DFT results

GdVO2(SeO3)2 (space group P21/m, monoclinic) | r2SCAN | avg. Bader charge (Gd): 2.28 e | avg. Bader charge (V): 2.33 e | avg. Bader charge (Se): 2.13 e | avg. Bader charge (O): -1.11 e
C8H7NO3 (space group Pc, monoclinic) | r2SCAN+rVV10 | avg. Bader charge (C): 0.43 e | avg. Bader charge (H): 0.23 e | avg. Bader charge (O): -1.25 e | avg. Bader charge (N): -1.36 e
VWMo2 (space group Fm-3m, cubic) | r2SCAN | avg. Bader charge (V): 0.81 e | avg. Bader charge (W): -0.35 e | avg. Bader charge (Mo): -0.23 e
Ca4NTe2 (space group I4/mmm, tetragonal) | r2SCAN+rVV10 | avg. Bader charge (Ca): 1.36 e | avg. Bader charge (N): -2.03 e | avg. Bader charge (Te): -1.70 e